Computed values

According to DFT-PBE, neutral antisite tin on the germanium sublattice (SnGe) (site 1 of 2) in Ge2N8SiSn3 (No. 6) (28-atom cell, μi = μi(pure element)) has a defect formation energy of 0.62 eV.
According to DFT (r2SCAN), Ge2MoSi2W(110) surface (No. 12) (thickness t = 9.0 Å) has a work function of 5.00 eV.
At the r²SCAN+D4 level, a 2D sheet of ordered In0.5Ga0.5S (No. 164) (1L nanosheet) (remark: doubtful) shows an ionization potential of 6.85 eV.
At the PW91 level, NiPd (No. 166) shows a density of states within about 0.2 eV of the Fermi level of 1.624 states/eV per atom, a mean Fermi velocity of 2.771 10⁵ m/s, a spin polarisation near the Fermi level of -79.88 % and a largest spin moment on one atom of 0.824 μB.
At the MACE-MPA-0 (machine-learned potential) level, the (11-20) surface of RuIrCo (P3m1) (3.9 Å film) shows a surface energy of 2.62 J/m².
According to MACE-MPA-0+D3(BJ) (machine-learned potential), the (010) surface of GaAl5P2As4 (Cm) (18.0 Å film) has a surface energy of 1.00 J/m².
At the DFT-PBEsol level, BrCd2Cs2I5 (No. 139) (remark: doubtful: the cell and its end members may not have kept one structure) shows an energy of mixing from CsCdBr3 and CsCdI3 in the Pm-3m structure of 5.145 meV/atom.
According to DFT-PBE, ordered Ge0.25Si0.75(11-20) surface (No. 156) (hydrogen-terminated film, 3.9 Å thick) has a theoretical band gap of 2.90 eV.
At the DFT-PBEsol level, AlGaN6Y4 (No. 146) shows a mean electron mass of 0.33 electron masses.
According to vdW-DF, a neutral copper-site vacancy (VCu) (site 2 of 2) in AlCu2InO4 (No. 10) (32-atom cell, μi = μi(pure element)) has a defect formation energy of 1.45 eV.
At the HSE06+D3(BJ) level, ordered Sn0.5Si0.5O2 (No. 65) shows a theoretical widest gap near the Fermi level of 4.070 eV and a theoretical gap between filled and empty levels of 4.070 eV.
At the DFT-PBEsol level, a 2D sheet of ordered Sb2S1.5Te1.5 shows a lattice constant a of 4.041 Å, a lattice constant b of 6.976 Å and a height between the outermost atoms of 7.192 Å.